With DFT-r2SCAN, we obtain for Mo2InGaO8 (space group Imm2) (+3% shear strain between [001] and [010]) a net moment of 0.17 μB/atom. Calculations on Ag7Al (space group Pmmm) with DFT-r2SCAN yield a density of states within about 0.2 eV of the Fermi level of 0.257 states/eV per atom, a shear modulus (Hill average) of 29.05 GPa, a Young's modulus (Hill average) of 79.89 GPa, a Poisson's ratio (Hill average) of 0.375, a longitudinal speed of sound in a polycrystal of 3.905 km/s and a transverse speed of sound in a polycrystal of 1.745 km/s.